Calculated properties

rhombohedral CdMgSe2 in #160, (11-20) face, thickness t = 8.5 Å | GGA-PBEsol | nearest-neighbor distance averaged over all atoms 2.546 Å | slab thickness d between the centres of the outermost atoms 6.908 Å | minimum distance between any two atoms 2.514 Å
Hf3SnSi2Ge2O16 in Pmm2 | vdW-DF-cx (remark: doubtful: it includes the strain energy of another functional's geometry) | mixing energy relative to Sn2SiGeO8 and Hf2SiGeO8 in the Immm structure 4.957 meV/atom
orthorhombic BiNbO4 (bismuth niobate) in #31 | TPSS | CBM effective mass 1.05 m_e
monoclinic Cd2Mg2S2SeTe in #6 | HSE | computed band gap 1.82 eV
trigonal Fe5Mn in #164, Cr dopant on a Fe site (next to 6 Fe and 2 Mn), 20% Cr doping | GGA-PBEsol (remark: doubtful) | lattice parameter a 3.979 Å | cell length c 4.810 Å | average of the 8 shortest interatomic distances from the doping site 2.432 Å | lattice volume change on a per-atom basis 0.756 %
rhombohedral Bi2GeTe4 in #166, sheet, number of layers: 1 | rVV10 | ΔEf -0.13 eV atom⁻¹
L12 Ni3Pd in Pm-3m | GGA-PBE | electronic DOS in a window of about ±0.4 eV centered on the Fermi energy 1.534 states/eV per atom | spin polarisation of the electronic states near the Fermi level -66.18 % | largest local magnetic moment (spin contribution) 0.725 μB
tetragonal GeSi6Sn in #111, neutral Sn-on-Si antisite (next to 1 Ge, 2 Si and 1 Sn), periodic cell with 32 atoms | GGA-PBE | average nearest-neighbor outward relaxation at the defect site 0.173 Å | displacement d_max of the most displaced host atom 0.178 Å
tetragonal CoNi2Si6 in #139, (100) face, thickness t = 3.8 Å | r²SCAN | electronic DOS in a window of about ±0.2 eV centered on the Fermi energy 0.424 states/eV per atom
TiCo in Pm-3m | GGA-PBE | electronic DOS in a window of about ±0.4 eV centered on the Fermi energy 0.963 states/eV per atom | spin polarisation of the electronic states near the Fermi level 25.31 % | largest local magnetic moment (spin contribution) 0.855 μB
orthorhombic HfO12Pb4Ti2Zr in #44 | revPBE | computed band gap 2.34 eV
trigonal CaMgTe2 in #156, +1.2% biaxial strain in the (0001) plane | GGA-PBEsol | lattice parameter a 4.796 Å | cell length c 7.717 Å